## YAg$_{4}$Al$_{2}$ (#139)
DFT-r2SCAN results
interband ε2 (3 eV): 15
interband ε2 (5 eV): 4.3

## Nb$_{4}$GeC$_{2}$S (#187)
DFT-r2SCAN results
unscreened plasma energy of free electrons: 4.74 eV
least unscreened plasma energy over polarisations: 4.63 eV
lowest plasmon: 21.71 eV
plasmonic quality −ε1/ε2 at 633 nm: 0.24
sunlight absorbed by an opaque piece: 39 %
daylight through a 10 nm film: 25 %

## Fe$_{2}$Ni$_{8}$Al (#12)
DFT-r2SCAN results
volume: 11.0 Å³ per atom

## Ti6MnAs2 (P-62m)
DFT-r2SCAN results
magnetisation: 0.29 T
spin polarisation at Fermi level: 8 %

## Li2Tl2PuS4 (C2/m)
DFT-r2SCAN results
electrons per atom (filled shells, Tl 6s): 1.9
band centre from the valence band top (filled shells, Tl 6s): -4.42 eV
electrons per atom (filled shells, Tl 6p): 0.8
electrons per atom (filled shells, Pu 6d): 2.4
electrons per atom (filled shells, Pu 5f): 5.1
band centre from the valence band top (filled shells, Pu 5f): -1.48 eV

## CrMn2Ru (Fm-3m)
DFT-r2SCAN results
volume: 13.8 Å³ per atom

## RbKSiSe$_{3}$ (#12)
r²SCAN+rVV10 results
field gradient Vzz (Rb): 2.80 ×10²¹ V/m²
field gradient's asymmetry (Rb): 0.01
quadrupole coupling size (Rb): 9.04 MHz
highest NQR line (Rb): 4.52 MHz
field gradient Vzz (K): 0.91 ×10²¹ V/m²
field gradient's asymmetry (K): 0.71

## C$_{6}$H$_{10}$CoN$_{2}$O$_{8}$ (#15)
r²SCAN+U+rVV10 results
elastic constant (C11): 48.4 GPa
elastic constant (C12): 25.6 GPa
elastic constant (C13): 27.9 GPa
elastic constant (C22): 59.4 GPa
elastic constant (C23): 15.4 GPa
elastic constant (C33): 73.0 GPa

## C$_{5}$H$_{3}$Cl$_{2}$HgI$_{2}$N (#15)
DFT-HSE06 results
calculated band gap: 3.14 eV

## Cs$_{3}$Sr$_{2}$Br$_{4}$Cl$_{3}$ (#44)
r²SCAN+rVV10 results
distance to the next valence band: 0.00 eV

## VRh6Sn (P4/mmm)
DFT-r2SCAN results
remark: metallic, and in good metals electrons carry most of the heat
bulk over shear modulus: 2.02
longitudinal sound speed: 5.97 km/s
transverse sound speed: 3.26 km/s
mean sound speed: 3.63 km/s
Debye temperature: 446 K
minimum lattice thermal conductivity: 1.2 W/(m K)

## Y$_{6}$Sb$_{2}$Te$_{3}$S (#12)
r²SCAN+rVV10 results
states at the Fermi level per eV per atom of its element (Y 4d): 0.50
states at the Fermi level per eV per atom of its element (Sb 5s): 0.004
states at the Fermi level per eV per atom of its element (Sb 5p): 0.053
states at the Fermi level per eV per atom of its element (Te 5s): 0.004
states at the Fermi level per eV per atom of its element (Te 5p): 0.057
states at the Fermi level per eV per atom of its element (S 3p): 0.028